Computed values

With MACE-MPA-0 (machine-learned potential), we obtain for Se substituting for B in Sc2TiRh5B2 (space group P4/mbm) (1 in 8) an energy of substitution of 1.59 eV.
Calculations on a tin-for-silicon substitution in orthorhombic zinc silicon nitride (space group No. 33) (1 out of 8) with LDA (remark: doubtful: it includes the strain energy of another functional's geometry) yield an energy of substitution of 4.17 eV.
With PBEsol, we obtain for a zinc-for-lithium substitution in lithium antimony hexafluoride (LiSbF₆) (space group No. 148) (1 out of 4) an energy of substitution of 3.26 eV.
Calculations on a bismuth-for-antimony substitution (5-fold site) in AgPd₄La₂Sb₃ (space group No. 21) (1 out of 9) with PBEsol yield an energy of substitution of 0.73 eV.
Calculations on a cadmium-for-indium substitution in AlGa₃In₄Se₈ (space group No. 111) (1 out of 8) with PBEsol yield an energy of substitution of 0.58 eV.
Calculations on Ta substituting for Hf (site 3 of 4) in Hf4SSe3Te4 (space group Pm) (1 in 8) with MACE-MPA-0+D3(BJ) (machine-learned potential) yield an energy of substitution of 1.78 eV.
With HSE06, we obtain for a copper-for-palladium substitution (site 2 of 3) in Pd₁₂Sr (space group No. 71) (1 out of 24) an energy of substitution of -0.31 eV.
Calculations on a germanium-for-magnesium substitution (6-fold site) in dimagnesium silicate (Mg₂SiO₄) (space group No. 36) (1 out of 20) with PBEsol yield an energy of substitution of 5.15 eV.
Calculations on a rhodium-for-tin substitution in stannite SnHgCu₂Te₄ (1 out of 4) with r2SCAN yield an energy of substitution of 0.80 eV.
Calculations on a gallium-for-germanium substitution (9-fold site) in Zr₅Ge₃ (space group No. 69) (1 out of 12) with GAM (remark: doubtful: it includes the strain energy of another functional's geometry) yield an energy of substitution of 0.48 eV.
With r2SCAN, we obtain for a silicon-for-aluminum substitution (next to 6 Ni and 2 Ru) in Al₃Ni₂Ru (space group No. 164) (1 out of 18) an energy of substitution of 0.46 eV.
Calculations on a nickel-for-copper substitution in CuIr₃Hf₄ (space group No. 25) (1 out of 4) with PET-OMat-S (machine-learned potential) yield an energy of substitution of -0.56 eV.
Calculations on a silver-for-iridium substitution in PtIrCaSi₂ (space group No. 67) (1 out of 6) with MS1 (remark: doubtful: it includes the strain energy of another functional's geometry) yield an energy of substitution of 1.84 eV.
With r2SCAN+SOC, we obtain for Al substituting for Pd in PdIn (space group Pm-3m) (1 in 16) (remark: doubtful) an energy of substitution of 1.89 eV.
Calculations on an iodine-for-tellurium substitution in Cu₃MoTe₄ (space group No. 215) (1 out of 16) with PBEsol yield an energy of substitution of 0.54 eV.
Calculations on a nickel-for-cobalt substitution in Pd₆CoFe (space group No. 123) (1 out of 4) with r2SCAN (remark: doubtful) yield an energy of substitution of 0.04 eV.
With mBEEF, we obtain for an iron-for-ruthenium substitution in Ru₂Y₅O₁₂ (space group No. 12) (1 out of 4) (remark: doubtful: it includes the strain energy of another functional's geometry) an energy of substitution of -0.55 eV.
With MACE-MPA-0 (machine-learned potential), we obtain for a potassium-for-silver substitution (8-fold site) in CuAg₂AsO₄ (space group No. 1) (1 out of 10) an energy of substitution of -2.72 eV.
With r2SCAN, we obtain for a magnesium-for-titanium substitution in SnTi₃ (space group No. 221) (1 out of 24) an energy of substitution of 0.39 eV.
Calculations on P substituting for O (site 4 of 4) in Ba3Sr4O7 (space group Immm) (1 in 14) with SevenNet-0 (machine-learned potential) yield an energy of substitution of 4.92 eV.
Calculations on an arsenic-for-selenium substitution (next to 1 Cu and 1 Nb) in NbCu₂KSe₄ (space group No. 6) (1 out of 16) with HSE06 yield an energy of substitution of 2.10 eV.
With AM05, we obtain for S substituting for Se (next to 1 Se) in LaSe2 (space group P21/c) (1 in 16) (remark: doubtful: it includes the strain energy of another functional's geometry) an energy of substitution of 0.07 eV.
Calculations on a selenium-for-oxygen substitution (next to 1 Ge and 1 Hf) in HfSr₃Ge₂O₉ (space group No. 164) (1 out of 27) with PBEsol yield an energy of substitution of 5.63 eV.
With PBEsol, we obtain for Mn substituting for Cu in Cu2ZnSnS4 (space group I-42m) (1 in 8) an energy of substitution of 0.42 eV.